Calculated properties

crystal; system; method; remark; result
Mo substituting for Si at the Σ5 (310)[001] symmetric tilt grain boundary in fluorite NiSi2; one solute atom per 0.92 nm²; RPBE; "not checked against measurements; the solute relaxes over 1 Å off that site"; segregation energy from its most stable form, off the lattice sites beside an empty Si site, in bulk NiSi2 (negative if bound) (most stable site) -0.62 eV
4H-SiC; nearest-neighbor Be_Si–Al_Si pair, 4H polytype, charge 0, spin 1/2, on the hexagonal site of Si and the quasi-cubic site of Si, about Cs symmetry, nucleus: Si with 4 C at 1.87 to 1.90 Å, 1.87 Å from the atom with the most spin, mean of 2 alike, the lower in isotropic coupling's size of 2 such; HSE; "the ground state is unsure; may be spin-contaminated"; "net spin within the atom's Voronoi cell 0.007 electrons; PAW-sphere s spin population of the atom -0.002 electrons; atomic p spin population ρp (PAW sphere) -0.002 electrons; d-projected spin magnetization within the atom's PAW sphere 0.009 electrons"
the gas-phase dissociative ionization e⁻ + AsH(NEt2)2 → AsH(NEt2) + NEt2⁺ (rearranged) + 2 e⁻; -; ωB97M-V//ωB97X-D3(BJ); not checked against measurements; thermodynamic energy threshold E_thr at 0 K 7.31 eV
fluorinated monoclinic ZrO2(-111) surface at a F coverage of 18.0 nm⁻²; "reaction Zr* + 4 F* + PMe3(g) → Zr vacancy + ZrF4(PMe3)(g) at a top Zr atom (originally bonded to 6 F; already out on the surface, 6.4 Å from its lattice site), rebuilt surface geometry, in-plane cell area 1.33 nm²"; RPBE//r²SCAN+rVV10; "not checked against measurements; the surface has many rebuilt forms, and lower ones may exist; the surface is metastable, as it has a lower form"; overall ΔE per removed atom 0.39 eV